## ScRhS in F-43m
MACE-MPA-0 (machine-learned potential) results
volume: 18.1 Å³/atom